DFT results

ωB97X-D3(BJ) predicts that gaseous MoOBr3⁻ (triplet, anion of: tribromooxomolybdenum) has a Hirshfeld charge on Mo of 0.48 e, a Hirshfeld charge on O of -0.39 e, a Hirshfeld net atomic charge on each bromine of -0.36 e, a net Hirshfeld spin population at the Mo site of 1.65, a net Hirshfeld spin population at the O site of 0.00 and a Hirshfeld spin population on each Br atom of 0.12.
transition-state theory on RPBE//r²SCAN+rVV10 gives the reaction N-H* + SiH2I2 → N-SiHI2* + H2 (first ligand exchange) on β-Si3N4(0001) functionalized with 6.0 NH2 and 6.0 NH per square nanometer (1.50 nm² supercell) (remark: r2SCAN+rVV10 missed its lab check on barriers) a log10 of the gas-surface reaction rate per available site (s⁻¹) at a reactant partial pressure of 1 Torr and 100 °C of -22.3, a log10 of the gas-surface reaction rate per available site (s⁻¹) at a reactant partial pressure of 1 Torr and 200 °C of -17.7, a log10 of the gas-surface reaction rate per available site (s⁻¹) at a reactant partial pressure of 1 Torr and 300 °C of -14.6 and a log10 of the gas-surface reaction rate per available site (s⁻¹) at a reactant partial pressure of 1 Torr and 400 °C of -12.4.
HSE06 predicts that wurtzite AlN with Dy on 16.7% of the cation sites (stress-free, one quasi-random Al40Dy8N48 cell) (remark: this method missed its lab check; 4f levels left out) has a calculated bandgap (counting any defect levels) of 4.60 eV.
r²SCAN on r²SCAN+rVV10 geometries gives reacted acetic acid (split into C2H3O2 (on Hf) and H (on N)) on aminated monoclinic HfO2(001) slab with 3.8 NH2 and 3.8 OH per nm², both in bridge sites (surface coverage 0.95 nm⁻²) (remark: the surface is metastable, as it has a lower form; other products may be lower) an adsorption-induced vacuum level shift ΔE_vac (relative to the surface without adsorbate) of 0.06 eV.
binary-encounter-Bethe (BEB) theory on Hartree-Fock orbitals with an ωB97M-V threshold predicts that gaseous LaCl3(SMe2) (name: trichloro(dimethyl sulfide)lanthanum) (remark: not checked against measurements; Hartree-Fock's electronic state may differ from DFT's) has a 100 eV total electron ionisation (EI) cross-section of 22.0 Å², a 200 eV total electron ionisation (EI) cross-section of 17.1 Å², a 500 eV total electron ionisation (EI) cross-section of 9.80 Å² and a 1000 eV total electron ionisation (EI) cross-section of 5.88 Å².
optB88-vdW//rev-vdW-DF2 gives scission of CNH2* into CNH* and H* on γ-TiAl(110) terminated by Al (remark: not checked against measurements) a reaction energy with each species adsorbed separately of -0.38 eV.
r2SCAN predicts that an O atom (bonded to 2 In and 1 Zn; to 1 In and 2 Zn without the defect; 2.58 Å from the defect) at an O vacancy holding two H (charge 0; as two H on metals; the missing O was bonded to 2 Ga and 1 Zn; nearest metals Zn at 1.7 Å, Ga at 2.0 Å, Ga at 2.7 Å, Zn at 2.8 Å and Zn at 3.5 Å) in reduced-density amorphous InGaZnO4 (ρ = 5.24 g cm⁻³) (remark: not checked against measurements; a learned potential made the glass; includes a lasting rearrangement of the glass; with the core hole its sign may differ) has an O 1s binding energy shift in the initial-state approximation, relative to the O mean in the pristine film of -0.32 eV and an initial-state chemical shift of the O 1s XPS binding energy from the same atom's defect-free value of -0.28 eV.
LAK gives Ni2Ga3 in P-3m1 (remark: not checked against measurements) an a-axis ρ₀λ figure of merit in the constant-mean-free-path approximation of 12.2 ×10⁻¹⁶ Ω m², a ρ₀λ product along c (constant mean free path approximation) of 20.0 ×10⁻¹⁶ Ω m² and a product of bulk resistivity and electron mean free path, averaged over current directions, with constant mean free path of 14.0 ×10⁻¹⁶ Ω m².